{"formula": "cobalt vanadium oxide (CoVO₃)", "sg": "P1̄", "xc": "r2SCAN+U", "second-order elastic constant C24 [GPa]": 11.6, "second-order elastic constant C25 [GPa]": 5.4, "second-order elastic constant C26 [GPa]": 1.1, "second-order elastic constant C34 [GPa]": 8.6, "second-order elastic constant C35 [GPa]": 9.2, "second-order elastic constant C36 [GPa]": -2.0}
{"formula": "ordered Hg₀.₂₅Zn₀.₇₅S", "sg": "Pmn2₁", "xc": "r²SCAN", "second-order elastic constant C11 [GPa]": 112, "second-order elastic constant C12 [GPa]": 56.5, "second-order elastic constant C13 [GPa]": 45.4, "second-order elastic constant C22 [GPa]": 112, "second-order elastic constant C23 [GPa]": 45.2, "second-order elastic constant C33 [GPa]": 137}
{"formula": "C₁₀H₂₆O₆P₂Sn", "sg": "P1̄", "xc": "r2SCAN+rVV10", "second-order elastic constant C11 [GPa]": 26.7, "second-order elastic constant C12 [GPa]": 9.7, "second-order elastic constant C13 [GPa]": 2.6, "second-order elastic constant C22 [GPa]": 19.6, "second-order elastic constant C23 [GPa]": 5.9, "second-order elastic constant C33 [GPa]": 23.1}
{"formula": "Ni2RhBi4", "sg": "C2/m", "xc": "r²SCAN", "second-order elastic constant C11 [GPa]": 122, "second-order elastic constant C12 [GPa]": 62.9, "second-order elastic constant C13 [GPa]": 42.4, "second-order elastic constant C22 [GPa]": 136, "second-order elastic constant C23 [GPa]": 68.3, "second-order elastic constant C33 [GPa]": 138}
{"formula": "ordered CoIn₀.₂Al₀.₈", "sg": "P4/mmm", "xc": "r²SCAN", "second-order elastic constant C11 [GPa]": 269, "second-order elastic constant C12 [GPa]": 89.8, "second-order elastic constant C13 [GPa]": 109, "second-order elastic constant C33 [GPa]": 278, "second-order elastic constant C44 [GPa]": 135, "second-order elastic constant C66 [GPa]": 134}
{"formula": "chalcopyrite BeSiN2", "sg": "I-42d", "xc": "r²SCAN", "second-order elastic constant C11 [GPa]": 389, "second-order elastic constant C12 [GPa]": 149, "second-order elastic constant C13 [GPa]": 161, "second-order elastic constant C33 [GPa]": 427, "second-order elastic constant C44 [GPa]": 256, "second-order elastic constant C66 [GPa]": 243}
{"formula": "NiPd3As8", "sg": "R-3", "xc": "r²SCAN", "second-order elastic constant C15 [GPa]": 3.2}
{"formula": "CaBr₂·4H₂O", "sg": "P1̄", "xc": "r2SCAN+rVV10", "second-order elastic constant C44 [GPa]": 16.6, "second-order elastic constant C55 [GPa]": 10.2, "second-order elastic constant C66 [GPa]": 11.4, "second-order elastic constant C14 [GPa]": 1.8, "second-order elastic constant C15 [GPa]": 5.6, "second-order elastic constant C16 [GPa]": 6.3}
{"formula": "Sc2NiAs2", "sg": "P63mc", "xc": "r²SCAN", "second-order elastic constant C11 [GPa]": 212, "second-order elastic constant C12 [GPa]": 92.5, "second-order elastic constant C13 [GPa]": 62.8, "second-order elastic constant C33 [GPa]": 160, "second-order elastic constant C44 [GPa]": 70.8}
{"formula": "Co₂Fe₃Sb(PO₄)₆", "sg": "P1", "xc": "r2SCAN+U", "second-order elastic constant C24 [GPa]": -6.7, "second-order elastic constant C25 [GPa]": -1.3, "second-order elastic constant C26 [GPa]": -16.3, "second-order elastic constant C34 [GPa]": -7.1, "second-order elastic constant C35 [GPa]": -12.8, "second-order elastic constant C36 [GPa]": -6.8}
{"formula": "intermetallic Sr₂Rh₃Ir", "sg": "R3̄m", "xc": "r²SCAN", "second-order elastic constant C11 [GPa]": 188, "second-order elastic constant C12 [GPa]": 86.7, "second-order elastic constant C13 [GPa]": 99.4, "second-order elastic constant C33 [GPa]": 204, "second-order elastic constant C44 [GPa]": 43.3, "second-order elastic constant C14 [GPa]": 5.1}
{"formula": "CsRbSiTeS2", "sg": "C2/m", "xc": "r2SCAN+rVV10", "second-order elastic constant C44 [GPa]": 2.4, "second-order elastic constant C55 [GPa]": 15.2, "second-order elastic constant C66 [GPa]": 4.1, "second-order elastic constant C15 [GPa]": 8.6, "second-order elastic constant C25 [GPa]": 1.3, "second-order elastic constant C35 [GPa]": -4.4}
{"formula": "strontium palladium zinc silicide (SrPdZnSi₂)", "sg": "I4̄m2", "xc": "r²SCAN", "second-order elastic constant C11 [GPa]": 158, "second-order elastic constant C12 [GPa]": 43.7, "second-order elastic constant C13 [GPa]": 66.2, "second-order elastic constant C33 [GPa]": 165, "second-order elastic constant C44 [GPa]": 64.3, "second-order elastic constant C66 [GPa]": 41.8}
{"formula": "C₂H₉NO₆P₂", "sg": "P1̄", "xc": "r2SCAN+rVV10", "second-order elastic constant C11 [GPa]": 59.4, "second-order elastic constant C12 [GPa]": 16.1, "second-order elastic constant C13 [GPa]": 13.7, "second-order elastic constant C22 [GPa]": 35.3, "second-order elastic constant C23 [GPa]": 22.3, "second-order elastic constant C33 [GPa]": 50.3}
{"formula": "ordered Ba₁.₅Sr₃.₅In₂", "sg": "C2/m", "xc": "r²SCAN", "second-order elastic constant C11 [GPa]": 28.5, "second-order elastic constant C12 [GPa]": 13.9, "second-order elastic constant C13 [GPa]": 12.6, "second-order elastic constant C22 [GPa]": 35.7, "second-order elastic constant C23 [GPa]": 9.2, "second-order elastic constant C33 [GPa]": 28.3}
{"formula": "ZrAu2Zn", "sg": "Pmmn", "xc": "r²SCAN", "second-order elastic constant C11 [GPa]": 193, "second-order elastic constant C12 [GPa]": 133, "second-order elastic constant C13 [GPa]": 110, "second-order elastic constant C22 [GPa]": 143, "second-order elastic constant C23 [GPa]": 141, "second-order elastic constant C33 [GPa]": 190}